Computed values

We ran r2SCAN meta-GGA on V3MoO6 [R32] (remark: the magnetic order is undecided) and found that its net magnetization is 0.40 μB/atom.
We ran r2SCAN+rVV10 on Tl5Hg7 [C2/m] and found that its net magnetization is 0.00 μB/atom.
We ran r2SCAN+rVV10 on Ga9Pd2Lu3 [Immm] and found that its net magnetization is 0.00 μB/atom.
We ran r2SCAN meta-GGA on κ-Re4Zr9B and found that its net magnetization is 0.00 μB/atom.
When Tc3NiO8 [R-3m] is calculated with r2SCAN+U+rVV10, the net magnetization is 0.00 μB/atom.
We ran r2SCAN meta-GGA on MgCs3F5 [P4/mmm] and found that its net magnetization is 0.00 μB/atom.
We ran r2SCAN+U+rVV10 on YMoO3 [Pnma] and found that its net magnetization is 0.00 μB/atom.
We ran r2SCAN meta-GGA on SnNb8Ti7C16 [P-1] and found that its net magnetization is 0.00 μB/atom.
When Zr2V2N3 [C2/m] is calculated with r2SCAN meta-GGA (remark: the magnetic order is undecided), the net magnetization is 0.05 μB/atom.
We ran r2SCAN meta-GGA on KPd4Se2 [Cmmm] and found that its net magnetization is 0.00 μB/atom.
When K2Mo3Se18 [P21] is calculated with r2SCAN meta-GGA, the net magnetization is 0.00 μB/atom.
We ran r2SCANh on Cu2BeGeS4 [I-4] and found that its net magnetization is 0.00 μB/atom.
When Rb2Zr3Te6 [C2/m] is calculated with r2SCAN meta-GGA, the net magnetization is 0.00 μB/atom.
We ran r2SCAN meta-GGA on PdTiZr [P4/nmm] and found that its net magnetization is 0.00 μB/atom.
We ran r2SCAN+rVV10 on Co2SbTe [P-6m2] and found that its net magnetization is 0.66 μB/atom.
When ReTiB [Cmcm] is calculated with r2SCAN meta-GGA, the net magnetization is 0.00 μB/atom.
We ran r2SCAN meta-GGA on Pd2CeLiAs2 [P-3m1] and found that its net magnetization is 0.00 μB/atom.
When Mo2TcSe3 [P21/m] is calculated with r2SCAN meta-GGA, the net magnetization is 0.00 μB/atom.
We ran r2SCAN meta-GGA on SnTaTi2 [Cmcm] and found that its net magnetization is 0.00 μB/atom.
We ran r2SCAN meta-GGA on Tb2FeSi2 [C2/m] (remark: 4f moments left out) and found that its net magnetization is 0.00 μB/atom.
When Hg5Br2 [C2/m] is calculated with r2SCAN+rVV10, the net magnetization is 0.00 μB/atom.
When SnPd3La4 [Pmm2] is calculated with BEEF-vdW, the net magnetization is 0.00 μB/atom.
We ran HSE06 hybrid DFT on ThBa6O8 [Fm-3m] and found that its net magnetization is 0.00 μB/atom.
We ran r2SCAN0 on Sc16PdMg7O32 [P-43m] (remark: the magnetic order is undecided) and found that its net magnetization is 0.04 μB/atom.
We ran r2SCAN+D4 on Bi3TeS2 [P-3m1] and found that its net magnetization is 0.00 μB/atom.
When Re3YbO12 [P63/m] is calculated with r2SCAN meta-GGA (remark: the magnetic order is undecided), the net magnetization is 0.06 μB/atom.
When Y3N2 [R-3m] is calculated with r2SCAN+rVV10 (remark: the magnetic order is undecided), the net magnetization is 0.03 μB/atom.
We ran r2SCAN meta-GGA on Al47Sc16Si [I4/mmm] and found that its net magnetization is 0.00 μB/atom.
When MgGeTeO6 [P321] is calculated with r2SCAN meta-GGA, the net magnetization is 0.00 μB/atom.
We ran r2SCAN+rVV10 on Hg2GeSiAs4 [I-4] and found that its net magnetization is 0.00 μB/atom.
We ran r2SCANh on ZnCd2MgSe4 [I-4] and found that its net magnetization is 0.00 μB/atom.
We ran r2SCAN meta-GGA on NpRh2Cu [P4/mmm] and found that its net magnetization is 0.00 μB/atom.